Simulation summary

Within DFT (PBE), the Al$_{2}$As$_{5}$GaIn$_{2}$ (010) surface (Cm) (6.3-Å-thick slab) is found to have a surface energy γ of 0.60 J m⁻².
Within PBE+D3(BJ), a nanosheet of MoSe$_{3}$TeW (Pmn2$_{1}$) (2 layers thick) (remark: doubtful) is found to have a harmonic mean of the directional hole effective masses of 0.612 m_e.
Within DFT (PBE), the scheelite-type O$_{4}$RbTc (001) surface (9.8-Å-thick slab) is found to have a surface energy γ of 0.18 J m⁻².
Within PET-OMAD-S (machine-learned potential), Ti4HgPbC2 (P-6m2) is found to have a ΔE$_{f}$ of -0.68 eV atom⁻¹.
Within DFT (PBE), a neutral S vacancy (next to 1 Hg and 3 Mg) in MgHgS2 (R3m) (28-atom cell, from the pure elements) is found to have a ΔE$_{f}$ of 2.32 eV.
Within WC, the fluorite-type H$_{2}$La (311) surface (10.1-Å-thick slab) is found to have a WF of 2.21 eV.
Within r2SCAN+D3(BJ), Zr2GeSiO8 (I-4) is found to have a calculated E$_{g}$ of 4.73 eV.
gamma-F$_{2}$Sn (P4$_{1}$2$_{1}$2) was studied in DFT (PBEsol) (remark: doubtful), where its unit-cell edge length c equals 8.184 Å, its average nearest-neighbour interatomic distance equals 2.126 Å and its min. internuclear distance equals 2.126 Å.